[SCAN+rVV10] Al₆AgNiTi₄ (Imm2): density of states within about 0.4 eV of the Fermi energy = 0.642 states/eV per atom
[r2SCAN meta-GGA] Rh₄YGe₂ (P4₂/mnm): V/N = 16.1 Å³ per atom
[r2SCAN+rVV10] (110)-oriented Ni₃La₃Ge₂ surface (Cmcm), 7.8 Å slab: electron work function = 2.92 eV
[r2SCAN meta-GGA] (010)-oriented Pd₂Y₇S₂ surface (Imm2), 22.3 Å slab: electron work function = 3.62 eV
[DFT (PBEsol)] (112̄0)-oriented Ni₃Co surface (R3̄m), 3.7 Å slab: γ_surf = 2.76 J m⁻²
[r2SCAN meta-GGA] NiBa₃O₄ (R3̄c), As incorporated on the O sublattice (next to 1 Ni), 1 out of 16: M_tot per cell = 7 μB, max. atomic spin moment ms = 1.411 μB
[WC] SnZnSc₂N₄ (Pm), neutral Sn vacancy, 32-atom simulation cell (remark: doubtful: the moment doesn't fit the electron count, so bands are partly filled on this k-mesh): calculated largest spacing between adjacent energy levels near the Fermi level = 1.079 eV, calculated energy gap between occupied and unoccupied states = 0.000 eV
[DFT (PBEsol)] (010)-oriented InSc₂Y₃N₆ surface (Cmmm), 7.1 Å slab: calculated electronic band gap = 1.14 eV